Computed values

TlAl₃S₅ (#12) / r2SCAN / theoretical band gap 2.30 eV